Simulation summary

C_O near the a-Al2O3/a-InGaZn4O7 interface, 6.6 Å into the a-InGaZn4O7 from interface 1 | TASK (remark: one site in one model; a metastable level in HSE06; the glass itself may hold the carrier; includes a wider rearrangement of the stack; the same calculation in HSE06 missed its lab check) | +3/+2 trap level above the valence band edge of amorphous InGaZn4O7: 0.73 eV | +1/0 trap level above the valence band edge of amorphous InGaZn4O7: 1.49 eV | 0/-1 trap level above the valence band edge of amorphous InGaZn4O7: 1.43 eV | -1/-2 trap level above the valence band edge of amorphous InGaZn4O7: 1.42 eV